First-principles data

NpO2(IO3) [Pna21] by r2SCAN meta-GGA => electron effective mass along b 15 m_0, me* along c 17 m_0